Computed values

At the HSE06 on r2SCAN geometries level, an O atom (bonded to 2 In and 1 Ga; 3.72 Å from the defect) at an O vacancy (charge +2; the missing O was bonded to 1 In, 1 Ga and 2 Zn; nearest metals Zn at 2.1 Å, In at 2.2 Å, Zn at 2.3 Å, Ga at 2.6 Å and Ga at 3.6 Å) in amorphous InGaZnO4 generated with a cooling rate of 3 K/ps (remark: such values missed their lab check; a learned potential made the glass; includes a lasting rearrangement of the glass) shows an oxygen-17 quadrupolar coupling C_Q of 5.40 MHz.